Computed values

Task: estimate the HSE06 result for Al replacing Ga, plus added F, near the interface of an amorphous HfO2 layer on amorphous InGaZnO4 (1.0 angstroms inside the InGaZnO4 (amorphous) from interface 1) (remark: one site in one model; the passivant doesn't stay bonded at the defect; this method missed its lab check).
Answer: isotropic O-17 hyperfine coupling constant of the atom with the largest spin density, charge state 0 -58.9 MHz

Q: What does HSE06 give for a vacant Ga site holding 2 added H near the interface between amorphous Al2O3 and the amorphous InGaZnO4 beneath it (2.2 angstroms inside the InGaZnO4 (amorphous) from interface 1) (remark: one site in one model; this method missed its lab check)?
A: The isotropic O-17 hyperfine coupling constant of the atom with the largest spin density, charge state +3 is -40.0 MHz.

Task: estimate the HSE06 result for near-interfacial V_O defect containing 2 added F atoms, a-HfO2 on a-Al2O3 (0.1 angstroms inside the Al2O3 (amorphous) from interface 1) (remark: one site in one model; its depth differs with its charge; this method missed its lab check).
Answer: isotropic O-17 hyperfine coupling constant of the atom with the largest spin density, charge state +1 -43.5 MHz

Task: estimate the HSE06 result for O_i near the a-Al2O3/a-In3GaZn2O8 interface (2.7 Å into the amorphous In3GaZn2O8 from interface 1, bonded to 1 In + 1 O + 1 Zn at charge +1, bonded to 2 Ga + 1 In at charge -2) (remark: one site in one model; its depth differs with its charge; this method missed its lab check).
Answer: isotropic O-17 hyperfine coupling constant of the atom with the largest spin density, charge state +1 -51.8 MHz

Q: What does HSE06 give for interstitial O near the interfaces of the Si(001)/SiO2/ZrO2 stack (2.4 Å into the amorphous SiO2 from interface 3, the second interface of SiO2 with ZrO2, bonded to 2 Si at charge 0, bonded to 2 Si at charge -2) (remark: one site in one model; the defect moves or rebonds away from this site; this method missed its lab check)?
A: The isotropic O-17 hyperfine coupling constant of the atom with the largest spin density, charge state -1 is -74.3 MHz.

Task: estimate the HSE06 result for In on Hf's site near the interface of amorphous HfO2 on amorphous In3GaZn2O8 (5.6 Å into the amorphous HfO2 from interface 2, at a site bonded to 6 O) (remark: one site in one model; this method missed its lab check).
Answer: isotropic O-17 hyperfine coupling constant of the atom with the largest spin density, charge state 0 -49.8 MHz

Task: estimate the HSE06 result for O_i near the a-Hf0.5Zr0.5O2/a-SiO2 interface (in a-Hf0.5Zr0.5O2 4.0 Å from interface 1, nearest neighbours 3 Hf + 1 O when q = +2, 1 Hf + 1 Si when q = -2) (remark: one site in one model; the defect moves or rebonds away from this site; this method missed its lab check).
Answer: isotropic O-17 hyperfine coupling constant of the atom with the largest spin density, charge state +1 -51.6 MHz

Task: estimate the HSE06 result for O_i near the a-ZrO2/a-Al2O3 interface (distance to interface 2 = 5.1 Å, in a-Al2O3, CN(O) = 2 at q = +2, CN(Al) = 3 at q = -2) (remark: one site in one model; its depth differs with its charge; this method missed its lab check).
Answer: isotropic O-17 hyperfine coupling constant of the atom with the largest spin density, charge state +1 -45.6 MHz

Q: What does HSE06 give for interstitial F near the interface of amorphous Al2O3 on amorphous InGaZn4O7 (7.0 Å into the amorphous InGaZn4O7 from interface 1, bonded to 1 In + 1 Zn at charge +1, bonded to 1 In + 1 Zn at charge -1) (remark: one site in one model; this method missed its lab check)?
A: The isotropic O-17 hyperfine coupling constant of the atom with the largest spin density, charge state 0 is -62.9 MHz.